Calculated properties

At the HSE level, an N dangling bond (backed by two Si) with added H near the interface of Si3N4 on Si(001) (0.7 Å into the Si from interface 1) (remark: one site in one model; shallow levels aren't counted; a lower structure may be missing; includes a wider rearrangement of the stack) shows a q(E$_F$ = E$_{VBM}$), Si of 2 e and an equilibrium charge state at E$_F$ = E$_C$ in Si of 0.00 e.
At the HSE level, a Si dangling bond (backed by three Si, a model of the Pb1 centre) near the interface of interface model 4 of SiO$_2$ on Si(001) (d$_{int}$ = 0.8 Å (in Si, from interface #2)) (remark: one site in one model; shallow levels aren't counted) shows a q(E$_F$ = E$_{VBM}$), Si of 0.00 e and an equilibrium charge state at E$_F$ = E$_C$ in Si of -1 e.